orthorhombic ordered Ga0.5Al0.5Bi (space group Pmm2)
functional: r2SCAN meta-GGA
enthalpy of formation: 0.0 eV atom⁻¹

tetragonal La2BiAs (space group P4/mmm)
functional: HSE06 hybrid DFT
density of states within about 0.2 eV of the Fermi energy: 0.054 states/eV per atom

orthorhombic CdSnCu2O4 (space group Pmm2)
functional: GGA-PBEsol
magnetization M: 0.1 Bohr magnetons per atom

trigonal VPt2S2Se4 (space group P-3m1), spin-unpolarized
functional: DFT-LDA
density of states within about 0.4 eV of the Fermi energy: 0.585 states/eV per atom